DFT results

| Formula | Symmetry | System | Functional | Remark | Result |
|---|---|---|---|---|---|
| monoclinic Sc3HfAl8 | Cm | Hf_Al (q = 0) center (site 2 of 4), pure-element reservoirs, 36-atom supercell | r2SCAN+D3(BJ)+SOC | doubtful: it includes the strain energy of another functional's geometry | formation energy 1.76 eV |
| monoclinic AsS2 | C2 | two-dimensional structure, 1-layer | optB88-vdW | - | calculated band gap 2.26 eV |
| LiTiSi2O6 | C2/c | - | PBEsol+U | - | largest on-site spin moment 0.899 μ_B |
| trigonal Ru3Ir2Ni | P3m1 | (11-20) surface plane, 6.7 Å thick film | DFT (PBEsol) | - | electronic density of states near the Fermi level (within about 0.2 eV) 1.504 states/eV per atom |
| trigonal SrMg2F6 | P-31m | - | DFT (PBEsol) | - | effective mass of electrons 0.53 m_0 |
| FeNiSnO4 | Imma | neutral Fe vacancy, 28-atom cell | DFT (PBEsol) | - | electronic density of states near the Fermi level (within about 0.4 eV) 0.323 states/eV per atom; spin polarization near EF -76.23 %; total spin magnetic moment of the cell 6.007 μ_B; largest on-site spin moment 3.455 μ_B |
| LaCo | R-3m | Au substituting for Co, 1 in 14 | MS-PBEl | - | electronic density of states near the Fermi level (within about 0.4 eV) 1.327 states/eV per atom |
| double perovskite Sr2CuOsO6 | - | - | DFT (r2SCAN) | - | largest on-site spin moment 0.828 μ_B |
| Ga2Al3BN6 | R3 | Fe substituting for Ga (site 2 of 2), 1 in 8 | DFT (r2SCAN) | - | total spin magnetic moment of the cell 5 μ_B; largest on-site spin moment 3.696 μ_B |
| orthorhombic Co3NiCu3 | Imm2 | - | PET-OMat-S (machine-learned potential) | - | volume per atom 11.2 Å³/atom |
| L21 MnCo2Si | - | Ga_Si center, 1 in every 8 substituted | PBEsol+DMFT | - | maximum PM-phase persistent d-shell moment 3.323 μ_B; largest instantaneous d-shell magnetic moment 3.520 μ_B |
| tetragonal BaAg2Bi2 | P4/nmm | - | DFT (PBEsol) | - | volume per atom 28.2 Å³/atom |
| tetragonal Mg3La4Y | P4/mmm | (110) surface plane, 13.6 Å thick film | hybrid DFT (HSE06) | doubtful: it includes the strain energy of another functional's geometry | surface energy σ 0.82 J/m2 |
| monoclinic Sc3Sb2Te | C2/c | - | SOGGA | - | electronic density of states near the Fermi level (within about 0.4 eV) 0.447 states/eV per atom |
| triclinic LiMnPO5 | P-1 | Mn_Li (q = 0) center, pure-element reservoirs, 32-atom supercell | mBEEF | doubtful: it includes the strain energy of another functional's geometry | formation energy 0.81 eV |
| cubic TiPtCu4 | F-43m | Hf_Ti center, 1 in every 4 substituted | r2SCAN+SOC | - | substitutional energy -0.71 eV |
| monoclinic SrSbS2I | P2_1/m | (110) surface plane, 12.6 Å thick film | DFT (PBEsol) | - | CBM depth below vacuum 4.05 eV |
| Yb3PbO | Pm-3m | - | DFT (PBEsol) | doubtful: the average over energy may be far from the value at the Fermi level itself, and can even change the other way | electronic density of states near the Fermi level (within about 0.4 eV) 8.047 states/eV per atom |
| tetragonal LaMo2Si2C | P4/mmm | Ge_Si center, 1 in every 8 substituted | HSEsol | - | electronic density of states near the Fermi level (within about 0.4 eV) 0.340 states/eV per atom |
| YGe3 | Cmcm | (110) surface, 3.9 Å film | DFT (PBEsol) | - | surface energy σ 1.12 J/m2 |
| tetragonal Nb2Ni | I4/mcm | (100) surface plane, 6.2 Å thick film | HSEsol | doubtful: it includes the strain energy of another functional's geometry | surface energy σ 2.85 J/m2 |
| tetragonal Mg3BN3 | P4/mmm | Sb_Mg center (5-fold site), 1 in every 24 substituted | DFT (PBEsol) | doubtful | total spin magnetic moment of the cell 0.110 μ_B; largest on-site spin moment 0.003 μ_B |
| monoclinic ordered Ta0.5Nb0.5Co | P2_1/m | (010) surface plane, 5.9 Å thick film | DFT (PBEsol) | - | surface energy σ 2.86 J/m2 |
| monoclinic Ga6Se5S | Cm | two-dimensional structure, number of layers: 2 | HSE06+D3(BJ) | doubtful | valence band maximum below the vacuum level 6.08 eV |